DFT results

ordered Hf0.25Ti0.75Si (space group Pmmm), +4.5% [001]/[100] shear strain
functional: PW91
density of states within about 0.2 eV of the Fermi level: 0.554 states/eV per atom

wurtzite CdS (space group P63mc), -1.6% biaxial strain in the (0001) plane
functional: GW (G0W0@PBE)
calculated smallest direct gap: 1.792 eV
expt.: unstrained CdS (P63mc): band gap = 2.42 eV (bulk)

SnPbSi2Ge4 (space group Fmm2), -3% (001) biaxial strain
functional: DFT (PBEsol)
lattice constant a: 8.014 Å
lattice constant b: 8.068 Å
lattice constant c: 12.14 Å
density: 5.691 g/cm³
mean distance to the nearest neighbour: 2.473 Å
shortest distance from Pb to its first shell of neighbours: 2.610 Å

ordered Al0.25Ga0.75N (space group P3m1)
functional: DFT (PBEsol)
density: 5.444 g/cm³
mean distance to the nearest neighbour: 1.924 Å
lattice constant a: 3.164 Å
lattice constant c: 10.28 Å
mean distance from the Al site to its 4 nearest neighbours: 1.910 Å

Sr2ScReO6 (space group Fm-3m), +2.25% (001) biaxial strain
functional: SevenNet-l3i5 (machine-learned potential)
energy relative to the unstrained cell: 12.01 meV/atom
mean in-plane stress, positive in tension: 6.247 GPa

ZrNiGe2 (space group Pmn21)
functional: DFT (PBEsol)
calculated band gap: 0.00 eV

Rb2AuCuO2 (space group C2/m)
functional: SevenNet-0 (machine-learned potential)
energy of formation: -0.93 eV per atom

TiAl (space group P-6m2)
functional: DFT-LDA
density of states within about 0.2 eV of the Fermi level: 1.206 states/eV per atom
mean Fermi velocity: 3.017 10⁵ m/s